According to r²SCAN ΔSCF on r²SCAN+rVV10 geometries, a surface Ta atom (bonded to 5 N, and to Cl of the adsorbate; 0.6 Å below the adsorbate-free surface's top heavy atom; one of 2 alike) beside reacted SiH2Cl2 (split into ClH2Si (on Ta) and Cl (on Ta)) on uncovered, distorted (100) face of TaN in its cubic phase (0.65 nm⁻² coverage) (remark: its lab check passed, but had no case like this; the thin slab distorts; the surface is metastable, as it has a lower form; the slab is probably too thin, so it may be 0.4 eV off; other products may be lower) has a tantalum 4f7/2 core-electron binding energy shift (ΔCEBE) from the same level in the substrate of -0.07 eV, an initial-state contribution to the Ta 4f7/2 core-level shift relative to the substrate peak of -0.16 eV and a ΔBE_final(Ta 4f7/2) vs. substrate peak of 0.09 eV.